barium platinum phosphide (BaPt4P6) [C2/c, No. 15]
functional: r2SCAN shifted to the HSE06 gap
calculated absorption onset energy minus bandgap: 0.31 eV
threshold energy for direct absorption of 10 per micrometer: 1.92 eV
direct absorption coefficient at 589 nm: 16 per μm
limiting efficiency of a 0.5-micrometre-thick solar cell based on the direct absorption spectrum: 23.7 %

francium aluminum hydride (FrAlH2) [Cmcm, No. 63]
functional: r2SCAN shifted to the HSE06 gap
calculated absorption onset energy minus bandgap: 0.07 eV
threshold energy for direct absorption of 10 per micrometer: 1.48 eV
limiting efficiency of a 0.5-micrometre-thick solar cell based on the direct absorption spectrum: 31.0 %

lithium silver scandium selenide (LiAgSc2Se4) [P2/m, No. 10]
functional: r2SCAN shifted to the HSE06 gap
calculated absorption onset energy minus bandgap: 0.71 eV
threshold energy for direct absorption of 10 per micrometer: 2.80 eV
direct absorption coefficient at 589 nm: 0.00 per μm
limiting efficiency of a 0.5-micrometre-thick solar cell based on the direct absorption spectrum: 8.8 %

sodium magnesium zirconium telluride (Na2MgZrTe4) [P2/m, No. 10]
functional: r2SCAN+rVV10 shifted to the HSE06 gap
calculated absorption onset energy minus bandgap: 0.03 eV
threshold energy for direct absorption of 10 per micrometer: 1.88 eV
direct absorption coefficient at 589 nm: 28 per μm
limiting efficiency of a 0.5-micrometre-thick solar cell based on the direct absorption spectrum: 20.8 %

YK2SbTe4 [P2/m, No. 10]
functional: r2SCAN+rVV10 shifted to the HSE06 gap
calculated absorption onset energy minus bandgap: 0.21 eV
threshold energy for direct absorption of 10 per micrometer: 2.27 eV
direct absorption coefficient at 589 nm: 1.8 per μm
limiting efficiency of a 0.5-micrometre-thick solar cell based on the direct absorption spectrum: 21.4 %

KCe2N3 [P63/mmc]
functional: r2SCAN shifted to the HSE06 gap
calculated absorption onset energy minus bandgap: 0.13 eV
threshold energy for direct absorption of 10 per micrometer: 2.80 eV
direct absorption coefficient at 589 nm: 0.00 per μm
limiting efficiency of a 0.5-micrometre-thick solar cell based on the direct absorption spectrum: 10.4 %

cesium gadolinium scandium selenide (Cs2GdScSe4) [P-3m1, No. 164]
functional: r2SCAN+rVV10 shifted to the HSE06 gap
calculated absorption onset energy minus bandgap: 0.53 eV
threshold energy for direct absorption of 10 per micrometer: 3.10 eV
direct absorption coefficient at 589 nm: 0.00 per μm
limiting efficiency of a 0.5-micrometre-thick solar cell based on the direct absorption spectrum: 5.0 %

lithium strontium iridium fluoride (Li2SrIrF8) [P-1, No. 2]
functional: r2SCAN shifted to the HSE06 gap
calculated absorption onset energy minus bandgap: 0.03 eV
threshold energy for direct absorption of 10 per micrometer: 5.44 eV
direct absorption coefficient at 589 nm: 0.00 per μm
limiting efficiency of a 0.5-micrometre-thick solar cell based on the direct absorption spectrum: 4.7 %

Na3LaNp2Te6 [C2/m]
functional: r2SCAN+rVV10 shifted to the HSE06 gap
calculated absorption onset energy minus bandgap: 0.62 eV
threshold energy for direct absorption of 10 per micrometer: 2.19 eV
direct absorption coefficient at 589 nm: 6.6 per μm
limiting efficiency of a 0.5-micrometre-thick solar cell based on the direct absorption spectrum: 15.0 %

strontium magnesium tin selenide (SrMgSn2Se4) [P2/m, No. 10]
functional: r2SCAN+rVV10 shifted to the HSE06 gap
calculated absorption onset energy minus bandgap: 0.66 eV
threshold energy for direct absorption of 10 per micrometer: 2.63 eV
direct absorption coefficient at 589 nm: 4.8 per μm
limiting efficiency of a 0.5-micrometre-thick solar cell based on the direct absorption spectrum: 17.0 %

strontium bismuth oxide (SrBiO3) [R-3, No. 148]
functional: r2SCAN shifted to the HSE06 gap
calculated absorption onset energy minus bandgap: 0.77 eV
threshold energy for direct absorption of 10 per micrometer: 2.10 eV
direct absorption coefficient at 589 nm: 13 per μm
limiting efficiency of a 0.5-micrometre-thick solar cell based on the direct absorption spectrum: 11.7 %

Cd2Co3O8 [P-1]
functional: r2SCAN+U shifted to the HSE06 gap
calculated absorption onset energy minus bandgap: 0.11 eV
threshold energy for direct absorption of 10 per micrometer: 2.58 eV
direct absorption coefficient at 589 nm: 0.00 per μm
limiting efficiency of a 0.5-micrometre-thick solar cell based on the direct absorption spectrum: 12.9 %

In3AsO7 [C222_1, No. 20]
functional: r2SCAN shifted to the HSE06 gap
calculated absorption onset energy minus bandgap: 1.11 eV
threshold energy for direct absorption of 10 per micrometer: 4.31 eV
direct absorption coefficient at 589 nm: 0.00 per μm
limiting efficiency of a 0.5-micrometre-thick solar cell based on the direct absorption spectrum: 1.9 %

yttrium scandium indium selenide (YSc2In3Se6) [C2/m, No. 12]
functional: r2SCAN+rVV10 shifted to the HSE06 gap
calculated absorption onset energy minus bandgap: 1.00 eV
threshold energy for direct absorption of 10 per micrometer: 2.28 eV
direct absorption coefficient at 589 nm: 6.5 per μm
limiting efficiency of a 0.5-micrometre-thick solar cell based on the direct absorption spectrum: 9.1 %

cesium sodium plutonium sulfide (Cs2Na2PuS4) [C2/m, No. 12]
functional: r2SCAN+rVV10 shifted to the HSE06 gap
calculated absorption onset energy minus bandgap: 0.07 eV
threshold energy for direct absorption of 10 per micrometer: 2.38 eV
direct absorption coefficient at 589 nm: 0.55 per μm
limiting efficiency of a 0.5-micrometre-thick solar cell based on the direct absorption spectrum: 19.5 %

copper platinum chloride (Cu2PtCl6) [R-3, No. 148]
functional: r2SCAN+rVV10 shifted to the HSE06 gap
calculated absorption onset energy minus bandgap: 0.12 eV
threshold energy for direct absorption of 10 per micrometer: 2.10 eV
direct absorption coefficient at 589 nm: 11 per μm
limiting efficiency of a 0.5-micrometre-thick solar cell based on the direct absorption spectrum: 19.0 %